DFT results

| Crystal | Symmetry | Case | Functional | Remark | Result | measured |
|---|---|---|---|---|---|---|
| Hf5ZnB8 | R-3m, No. 166 | substrate: AlN(0001) | r²SCAN | - | strain ε at the optimal simple lattice match with AlN(0001) 1.0 %; in-plane strain for the best match to the AlN(0001) substrate without symmetry breaking 1.0 %; epitaxial strain on AlN(0001) (best simple symmetry-preserving lattice match) 1.0 %; MCIA on AlN(0001) (mismatch ≤ 2%) 8 Å² | - |
| YN(100) on top of Th3N4(01-15) | - | - | r2SCAN+rVV10 | - | ideal work of separation (W_sep) 0.920 J m-2; shortest interatomic distance across the interface 2.30 angstrom; interface dipole (ID) -0.194 eV | - |
| Li(100) on top of Co2Al9(001) | - | - | r2SCAN+rVV10 | - | ideal work of separation (W_sep) 1.90 J m-2; shortest interatomic distance across the interface 2.65 angstrom; work function difference (film minus the substrate) -1.04 eV | - |
| Hf3Si2(100) on top of cubic ZnS(110) | - | - | r2SCAN+rVV10 | - | shortest interatomic distance across the interface 2.34 angstrom; interface dipole (ID) -1.32 eV | - |
| hexagonal Co(0001)/cubic C(111) stack, coincidence cell 2 | - | - | r2SCAN+rVV10 with HSE06 band edges | this method failed a lab check: a barrier's change between two metals on one substrate | electron barrier height 4.39 eV; hole barrier height 0.911 eV | - |
| MgCl2(0001) on top of InN(0001)A | - | - | r2SCAN+rVV10 | - | ideal work of separation (W_sep) 0.0700 J m-2; shortest interatomic distance across the interface 2.08 angstrom | - |
| Pbca PdS2(001) on Ibam Na3AgO2(001) | - | - | r2SCAN+rVV10 | - | ideal work of separation (W_sep) 0.445 J m-2; shortest interatomic distance across the interface 2.81 angstrom; interface dipole (ID) 2.27 eV | - |
| P4/nmm BiOCl(001) on P41212 TeO2(100) | - | - | r2SCAN+rVV10 | - | ideal work of separation (W_sep) 0.200 J m-2; shortest interatomic distance across the interface 3.27 angstrom; interface dipole (ID) 0.0500 eV | - |
| Cu2Mg3S4 | P42/nmc | - | r²SCAN | - | calculated band gap Eg 1.23 eV | - |
| hexagonal GaN(10-10) on top of ilmenite-type CaSnO3(01-12) | - | - | r2SCAN+rVV10 | - | ideal work of separation (W_sep) 1.49 J m-2; shortest interatomic distance across the interface 1.85 angstrom; interface dipole (ID) 1.45 eV | - |
| RuO2 on ZnTe(001) | - | - | r²SCAN | - | interface energy per unit area -0.472 J m-2 | - |
| Fm-3m TaN(100) on P63mc GaN(10-10) | - | - | r2SCAN+rVV10 with HSE06 band edges | this method failed a lab check: a barrier's change between two metals on one substrate | electron barrier height 0.884 eV; hole barrier height 2.32 eV | TaN on GaN: Schottky barrier for electrons 0.7 eV (approximate value) |
| Pm-3m MgAu(100) on Pnma TiSi(210) | - | - | r2SCAN+rVV10 | - | ideal work of separation (W_sep) 2.21 J m-2; shortest interatomic distance across the interface 2.42 angstrom; work function difference (film minus the substrate) 0.344 eV | - |
| P63/mmc C(0001) on Pnma MoO3(100) | - | - | r2SCAN+rVV10 | this method failed a lab check: work of separation | ideal work of separation (W_sep) 0.327 J m-2 | - |
| NbPd3(001) on top of SnF4(001) | - | - | r2SCAN+rVV10 | this method failed a lab check: work of separation | ideal work of separation (W_sep) 1.53 J m-2 | - |
| NiTe2(0001) on top of hexagonal BN(0001) | - | - | r2SCAN+rVV10 | this method failed a lab check: work of separation | ideal work of separation (W_sep) 0.324 J m-2 | - |
| Pm-3m LaSn3(100) on Fm-3m KBr(100) | - | - | r2SCAN+rVV10 | this method failed a lab check: work of separation | ideal work of separation (W_sep) 0.555 J m-2 | - |
| Er3Si5/AlSb(001) | - | - | r²SCAN | - | interface energy per unit area 0.297 J m-2 | - |
| Ti9C4 | P31m, No. 157 | compare: mixture | RPBE | - | V0 (RPBE) 13.90 A^3/atom; ΔEf (RPBE) -0.533 eV per atom; maximum atomic moment m_max at the RPBE level 0.00 Bohr magnetons | - |
| F-43m ZnTe(110) on F-43m GaSb(110) | - | - | r2SCAN+rVV10 | - | ideal work of separation (W_sep) 1.07 J m-2; shortest interatomic distance across the interface 2.60 angstrom; interface dipole (ID) 0.0345 eV | - |
| Fe(100) on top of LaYO3(100) | - | - | r2SCAN+rVV10 | this method failed a lab check: work of separation | ideal work of separation (W_sep) 1.50 J m-2 | - |
| AlGaAs2(112) [zincblende (110)] with a NaCl(100) overlayer, coincidence cell 3 | - | - | r2SCAN+rVV10 with HSE06 band edges | - | barrier height for holes going from the film to the substrate -3.84 eV; barrier height for electrons going from the substrate to the film 1.09 eV | - |
| P63mc InN(10-10) on Fd-3m Si(110) | - | - | r2SCAN+rVV10 with HSE06 band edges | - | barrier height for holes going from the film to the substrate -1.10 eV; barrier height for electrons going from the substrate to the film -1.53 eV | - |
| tetragonal MoO2(001) on top of tetragonal HfO2(001) | - | - | r2SCAN+rVV10 | - | shortest interatomic distance across the interface 2.04 angstrom; interface dipole (ID) -1.19 eV | - |